First-principles data

Crystal; Space group; System; Theory; Remark; Electron band mass [m_0]
LuAgMo₂O₈; P3̄m1, trigonal; at 20 gigapascals; DFT-r2SCAN; -; 1.37
C6Br6; P21/c; -; rVV10; -; 0.54
BeMg₃S₄; I4̄2m, tetragonal; -; DFT-HSE06; -; 0.42
GaBr₂; C2/m, monoclinic; at 1.5 gigapascals; r²SCAN+rVV10; -; 0.36
BaCaHf₂O₆; Fm3̄m, cubic; at the lattice parameters of BaSrHf₂O₆; MS1; -; 0.50
CsMnBr₃; P6₃/mmc, hexagonal; ε_biax = -1% in the (0001) plane; DFT-PBEsol; not the ground state; 1.31
RbMg₄Sb₃; P4/mmm, tetragonal; uniaxially strained by -1% along [001]; DFT-r2SCAN; -; 0.37
Cd₂HgZnS₄; Cm, monoclinic; -; DFT-PBEsol; -; 0.08
YScO4; Cm; -; DFT-r2SCAN; doubtful; 4.79
SrAl2S4; I422; -; DFT (LDA); doubtful; 0.28
IrN2; P21/c; -0.5% uniaxial strain along [010]; DFT-PBEsol; -; 1.40
CO₂ phase I; -; at 3 gigapascals; HSE06+D3; -; 0.72
Pb₂HgS₂Cl₂; C2/m, monoclinic; ε_biax = +3% in the (001) plane, all other strains zero; DFT-PBEsol; doubtful; 0.50
CH₃N₃O₂Se; P1̄, triclinic; ε_biax = -0.8% in the (010) plane; HISS; doubtful; 3.36
SnPtS₃Se; Pm, monoclinic; -; rev-vdW-DF2; -; 0.58
C₇H₅NS₅; P1̄, triclinic; uniaxially strained by -1% along [100]; r²SCAN+D4; -; 1.66
C₉H₅N; P1̄, triclinic; ε_biax = -0.75% in the (001) plane; HLE16; doubtful; 3.87
C₄H₁₂Cl₂PtS₂; P2₁/c, monoclinic; at 0.5 gigapascals; rVV10; -; 1.20
Li₂MgZrSeS₃; Pm, monoclinic; -; DFT-HSE06; -; 0.42
B₆As₅Sb; Pm, monoclinic; ε_biax = -1% in the (100) plane; GLLB-SC; -; 0.30
MgY2SiO6; R-3; -; optB88-vdW; -; 1.24
Cr2SSe2; R-3m; -; r²SCAN-L; -; 0.41
Mo₃WO₁₂; Cm, monoclinic; ε_biax = +3% in the (001) plane; SOGGA11; doubtful; 1.41
MgCd₃Te₄; I4̄2m, tetragonal; ε_biax = +1.5% in the (110) plane, all other strains zero; DFT-r2SCAN; -; 0.12
HfSi₅N₈; I4̄, tetragonal; -; DFT-PBEsol; -; 0.82
InAlPAs; P3m1, trigonal; -; BLYP; -; 0.04
K4Cu2PSb; Amm2; -; DFT-PBEsol; -; 0.41
K₂TlPO₄; Imm2, orthorhombic; ε_biax = +1.5% in the (001) plane, all other strains zero; DFT-PBEsol; doubtful; 0.94
BiSb₃SeTe₅; -; two-dimensional structure, in-plane uniaxial ε = +2%, ⊥ shortest lattice translation; DFT-r2SCAN; -; 0.12
KSrP; P4/nmm; -; DFT-HSE06; -; 0.28
palmierite-type Sr₃V₂O₈; -; -; DFT (LDA); -; 1.81
F; Fmmm, orthorhombic; at 6 gigapascals; rev-vdW-DF2; -; 1.04